DFT-r2SCAN run on niobium tungsten aluminum carbide (NbWAlC) (P6₃mc), Pb substituting for Al (Pb(Al)), 1 in every 8 substituted finished: density of states N(E) averaged over approximately EF ± 0.4 eV = 0.471 states/eV per atom
DFT-PBEsol run on Nb₂Mn intermetallic (P3̄m1), (0001) face, thickness t = 14.2 Å (remark: doubtful) finished: vacuum work function = 3.06 eV
DFT-PBEsol run on Bi₄Te₃S₃, isolated sheet finished: ionization potential (IP) = 5.62 eV
DFT-PBEsol run on MgAg₂Cd intermetallic (Fm3̄m), neutral Mg vacancy (V(Mg)), simulation box of 32 atoms finished: mean outward displacement of first-shell atoms from the defect site = -0.094 Å, largest host-atom relaxation distance = 0.094 Å
DFT-PBEsol run on titanium aluminum silicide (Ti₄AlSi₃) (I4/mmm), Ta substituting for Ti (Ta(Ti)), dopant: Ta, 6.25% finished: lattice constant a = 5.463 Å, lattice parameter c = 7.745 Å, ⟨dNN⟩ (dopant site, 12-fold coordination) = 2.747 Å, change in average atomic volume = 0.425 %
DFT-PBE run on InGaPAs (Pmn2₁) finished: volume per atom = 25.0 Å^3/atom
DFT (LDA) run on (001)-oriented B20 RuGe surface, thickness t = 4.8 Å finished: mean NN distance = 2.372 Å, vertical distance between the film's topmost and bottommost nuclei = 3.026 Å, separation of the closest pair of atoms = 2.371 Å
DFT-r2SCAN run on (112̄0)-oriented MoSi₃C₄ surface (P3m1), thickness t = 6.2 Å finished: ionization potential (IP) = 4.69 eV
DFT-PBEsol run on calcium cadmium zinc oxide (CaCdZn₂O₄) (Amm2) finished: E_form = -1.68 eV atom⁻¹
DFT-PBEsol run on YP (Fm-3m), (001) surface, 5.6 Å film finished: mean NN distance = 2.755 Å, vertical distance between the film's topmost and bottommost nuclei = 2.905 Å, separation of the closest pair of atoms = 2.755 Å
DFT-PBE run on (100)-oriented LaPt₂GeSi surface (P4/nmm), thickness t = 8.7 Å finished: vacuum work function = 4.01 eV
PBE+D3(BJ)+SOC run on Sr3In (Fm-3m) finished: computed band gap Eg = 0.00 eV
PET-OMat-S (machine-learned potential) run on BiTaNbGe₂Sb (Imm2) finished: polycrystalline transverse sound velocity = 2.576 km/s, θD from elastic constants = 313.3 K
PBE+D3(BJ) run on gray selenium (Se), neutral Cu interstitial defect (Cuᵢ), simulation box of 27 atoms finished: largest host-atom relaxation distance = 0.365 Å
DFT (LDA) run on scandium aluminum oxide (ScAlO₃) (R3c), (112̄0) face, thickness t = 7.6 Å (remark: doubtful: it includes the strain energy of another functional's geometry) finished: specific surface energy = 1.90 J m-2
DFT (LDA) run on scandium gallium nitride (ScGaN₂) (R3̄m), (112̄0) face, thickness t = 7.8 Å (remark: doubtful: it includes the strain energy of another functional's geometry) finished: specific surface energy = 2.58 J m-2
DFT-PBEsol run on niobium phosphide (NbP) (P6̄m2), (112̄0) face, thickness t = 11.6 Å (remark: doubtful: it includes the strain energy of another functional's geometry) finished: specific surface energy = 2.65 J m-2
WC run on rhombohedral KNbO₃ (R3m), Ti substituting for Nb (Ti(Nb)), 1 in every 7 substituted finished: net magnetic moment of the simulation cell (spin only) = 0.985 Bohr magnetons, maximum spin magnetic moment on a single atom = 0.091 Bohr magnetons
DFT-PBE run on Cs4Ag3AuO4 (Fmm2) finished: effective mass of electrons = 0.37 m0
PBE+D3(BJ) run on Pt₃SSe₃Te₂ (P3m1), neutral Pt vacancy (V(Pt)) (next to 6 Se), simulation box of 36 atoms finished: mean outward displacement of first-shell atoms from the defect site = 0.130 Å, largest host-atom relaxation distance = 0.184 Å
DFT (LDA) run on NbWSSe₃ (Pm) (remark: doubtful) finished: density of states N(E) averaged over approximately EF ± 0.4 eV = 0.463 states/eV per atom
vdW-DF run on YScN2 (C2/m), neutral Y interstitial, 32-atom cell, from the pure elements (remark: doubtful: it includes the strain energy of another functional's geometry) finished: defect formation energy = 7.21 eV
PET-OMat-S+D3(BJ) (machine-learned potential) run on In₃GaSe₃S (P3m1), neutral Ga-on-S antisite (Ga(S)), 32-atom host supercell, chemical potentials taken from the elemental phases finished: defect formation energy = 2.23 eV
optB86b-vdW run on calcium copper phosphide (CaCuP) (P6₃/mmc), (112̄0) face, thickness t = 8.0 Å finished: conduction band minimum below the vacuum level = 3.09 eV
HSE06@PBE run on tin lead sulfide (SnPbS₂), thin film exposing the (110) face, approximately 12 Å thick, {100} in cubic notation, with magnesium replacing the outermost lead finished: computed smallest direct gap = 1.540 eV
DFT (LDA) run on Si₃H (P3̄m1), isolated sheet, N = 2 layers finished: ionization potential (IP) = 4.73 eV
DFT-PBE run on CuGaPCl (R3m) finished: lattice constant a = 3.875 Å, lattice parameter c = 19.38 Å, crystallographic density Dx = 3.947 g/cc, mean NN distance = 2.304 Å, separation of the closest pair of atoms = 2.201 Å
DFT-PBEsol run on magnesium cadmium zinc oxide (Mg₂CdZn₃O₆) (R3) finished: lattice constant a = 5.737 Å, lattice parameter c = 15.71 Å
DFT-r2SCAN run on gallium aluminum arsenide (Ga₇AlAs₈) (Pm), neutral As vacancy (V(As)) (site 5 of 6), simulation box of 32 atoms (remark: doubtful: the moment doesn't fit the electron count, so bands are partly filled on this k-mesh) finished: net magnetic moment of the simulation cell (spin only) = 0.630 Bohr magnetons, maximum spin magnetic moment on a single atom = 0.064 Bohr magnetons
DFT-PBEsol run on PtPb₄ intermetallic (P4/nbm), (100) face, thickness t = 6.7 Å finished: vacuum work function = 3.64 eV
DFT-PBEsol run on Li3GaAl2O6 (C2/m), (100) surface, 4.3 Å film finished: mean NN distance = 1.789 Å, vertical distance between the film's topmost and bottommost nuclei = 3.392 Å, separation of the closest pair of atoms = 1.670 Å
DFT-r2SCAN run on tantalum niobium nitride (Ta₅NbN₆) (Pm), neutral N vacancy (V(N)) (site 1 of 6), simulation box of 24 atoms finished: density of states N(E) averaged over approximately EF ± 0.4 eV = 0.216 states/eV per atom